Calculated properties

[HSE06+D3(BJ)] O dangling bond (backed by one Si) with added H near the interface of amorphous SiO2 on monolayer MoS2, z = 1.5 Å into amorphous SiO2, with z = 0 at interface 1 (remark: one site in one model; a lower structure may be missing; this method missed its lab check): binding energy (positive if bound) relative to interstitial H 5.1 Å into the amorphous SiO2 (Fermi level at the VBM of monolayer MoS2) = 3.00 eV, binding energy (positive if bound) relative to interstitial H 5.1 Å into the amorphous SiO2 (Fermi level at mid-gap of monolayer MoS2) = 3.00 eV, binding energy (positive if bound) relative to interstitial H 5.1 Å into the amorphous SiO2 (Fermi level at the CBM of monolayer MoS2) = 2.54 eV